Crystal & Space group & Functional & Enthalpy of formation [eV/atom] \\
\hline
NaRhP & P4/nmm & r2SCAN & -0.69 \\